First-principles data

At the LDA level, BaVNiAs2 in I-4m2 (spins up-up-down) shows a density of states within about 0.4 eV of the Fermi level of 0.628 states/eV per atom, a spin polarisation near the Fermi level of 9.98 %, a largest spin moment on one atom of 0.921 μB and an energy relative to the parallel start of 4.998 meV per V atom.
According to r²SCAN, trigonal Hf4Si2CN in P-3m1, no. 164 has a volume of 15.1 Å³/atom.